Computed values

rev-vdW-DF2 gives Ba2Sr2InGa3Al4 (I4mm) a density of states within about 0.4 eV of the Fermi energy of 0.365 states/eV per atom.
HISS+SOC predicts that AgInCl4 (I-4) (pressurized to 3 GPa) has a computed Eg of 4.5 eV.
PET-MAD-S 1.6 (machine-learned potential) predicts that In4PBiSb2 (Amm2) has a mean atomic volume of 33 Å³/atom.
GFN1-xTB (tight binding) predicts that GeSi5N8 (F-43m) (at 2 GPa) has a computed direct gap Eg,dir of 3.865 eV.